First-principles data

Task: estimate the r2SCAN with HSE06 band edges result for antisite tin on the calcium sublattice in SnCa6O8 in Fm-3m, #225 (in the growth limit that most favours this defect) (remark: further charges may be stable).
Answer: formation energy in the +2 charge state with the Fermi level at the valence band maximum -4.74 eV, formation energy in the +1 charge state with the Fermi level at the valence band maximum -1.26 eV and formation energy in the 0 charge state with the Fermi level at the valence band maximum 1.77 eV

Task: estimate the HSE06 result for the (010) face of PdCs2Sb2 in Cmcm, #63 (Cs-terminated, with CsSb2 beneath, from the bulk band edges).
Answer: electron affinity χ 1.39 eV

Q: What does r²SCAN give for the (001) face of Pd5Sc6Ge in Immm, #71 (Sc2Pd2-terminated, with Sc2PdGe beneath)?
A: The E_surf is 1.25 J m-2.

Task: estimate the HSE06 result for the nitrogen self-interstitial in w-aluminum nitride.
Answer: total magnetic moment in charge state +3 0 μB, total magnetic moment in charge state +2 1 μB, total magnetic moment in charge state +1 2 μB, total magnetic moment in charge state 0 1 μB, total magnetic moment in charge state -1 0 μB and total magnetic moment in charge state -3 0 μB